Computed values

NV⁻ in 3C-SiC with back Sn+Sn+Sn at (0, 0, −2)% strain / PBE spin-spin tensor / longitudinal zero-field splitting 1458 MHz